With r²SCAN, we obtain for Ce₂O₂Te (cerium oxytelluride) (#139) a maximum local moment m_max of 0.92 μ_B, a saturation magnetic polarisation Js of 0.22 T and an energy of the lowest non-ferromagnetic order relative to the ferromagnetic state of 2 meV per magnetic atom.